Simulation summary

We ran PBEsol on Cl-substituted Ir site at the metastable IrAl(110)–O-terminal α-quartz SiO2(0001) coincidence-lattice interface (one impurity atom per 1.27 nm², near-coincidence match of 10:6 surface cells, in-plane rotation 0°, misfit accommodated by straining SiO2 1.4% and -0.6%) (remark: the same calculation in r2SCAN missed its lab check; an idealized interface, with no sites tried inside the SiO2; the partner has distorted; the clean interface may be only metastable; the fracture surfaces are metastable; the conductor would break within itself first; the bare oxygen-rich face may have a lower form) and found that its Δ(2γ_int) per solute atom in the Rice-Wang model, solute on the IrAl fracture surface (negative = embrittling) is -1.73 eV.
When the band of the antisymmetric N-H stretch of weakly hydrogen-bonded NH2 bonded to Si (one mode per cell) at the reacting site after the step N-H* + Hf(NMe2)4 → N-Hf(NMe2)3* + HNMe2 on β-Si3N4(0001) surface terminated with 6.0 NH2 and 6.0 NH per nm² (lateral cell size 1.5 nm²) is calculated with rev-vdW-DF2 (remark: the product may have lower forms), the ⟨d⟩ of the stretching bonds is 1.020 Å.
When the reaction NH3(g) → NH2* + H* (dissociative adsorption; NH2 goes to the Al atom and H to the As atom) at two bonded surface atoms (bare Al and bare As) on pristine AlAs(110) (periodic cell with a 1.36 nm² cross section) is calculated with r2SCAN+rVV10 (remark: this method missed its lab check on barriers), the E_act (adsorbed reactants → TS) is 1.90 eV, the ETS relative to the separated reactants is 0.10 eV and the reverse activation energy is 0.49 eV.
We ran r2SCAN on an O atom (bonded to 3 In and 1 Zn; 3.42 Å from the defect) at interstitial H (charge +1; as a hydroxyl; nearest metals Zn at 2.5 Å, In at 2.6 Å, In at 2.7 Å, In at 3.1 Å and Zn at 3.1 Å) in amorphous In-Zn oxide (In:Zn = 2:1) (remark: not checked against measurements; a learned potential made the glass; includes a lasting rearrangement of the glass; without the cell's charged background, about 0.2 eV higher per unit of positive charge; with the core hole its sign may differ) and found that its initial-state O 1s core-level shift (CLS) from the mean O binding energy in the defect-free film is 0.55 eV and its O 1s binding energy shift in the initial-state approximation, relative to the same atom without the defect is 0.68 eV.